Formula, Symmetry, System, Functional, Remark, Result
LaIr2In2, I4/mmm, -, r2SCAN meta-GGA, -, N(E) within ~0.2 eV of EF 0.498 states/eV per atom; directionally averaged bare plasma frequency 4.033 eV; unscreened plasma energy in the basal plane 3.364 eV; unscreened plasma frequency along c 5.116 eV; orientation-averaged ρλ product 18.03 10⁻¹⁶ Ω m²; ρλ figure of merit for basal-plane transport 23.81 10⁻¹⁶ Ω m²
WRh intermetallic, "Pmma, No. 51", -, HISS, -, N(E) within ~0.2 eV of EF 0.582 states/eV per atom; average Fermi velocity 6.031 10⁵ m/s
Ru3Al2Sn, P-3m1, -, DFT-LDA, -, N(E) within ~0.2 eV of EF 0.629 states/eV per atom
WAlO4, Cmmm, "-4.5% uniaxial strain along [001], other dimensions held", r2SCAN+SOC, -, N(E) within ~0.2 eV of EF 0.153 states/eV per atom
Ba2ScHfO6, Fm-3m, -, DFT-LDA, -, N(E) within ~0.2 eV of EF 0.751 states/eV per atom; Hill shear modulus 84.04 GPa; Hill-averaged Young's modulus 213.6 GPa; elastic stiffness coefficient c11 304.3 GPa; elastic stiffness coefficient c12 80.99 GPa; elastic stiffness coefficient c44 69.39 GPa
HfVAl2, I4/mmm, -, WC, -, N(E) within ~0.2 eV of EF 0.602 states/eV per atom; average Fermi velocity 3.931 10⁵ m/s
MnRuPdAl intermetallic, "F-43m, No. 216", -, HSE06 hybrid DFT, not the ground state, N(E) within ~0.2 eV of EF 0.388 states/eV per atom; spin polarization P close to the Fermi level 35.89 %; Hill shear modulus 90.29 GPa; Hill-averaged Young's modulus 230.6 GPa; elastic stiffness coefficient c11 270.8 GPa; elastic stiffness coefficient c12 123.4 GPa
NbTiB4 (niobium titanium boride), "P6/mmm, No. 191", -, mBEEF, -, N(E) within ~0.2 eV of EF 0.238 states/eV per atom